Simulation summary

Compound & Symmetry & Functional & m_h* (harmonic average over directions) [m₀] \\
\hline
yttrium scandium indium nitride Y3Sc3In2N8 & P2/m & mBEEF & 0.497 \\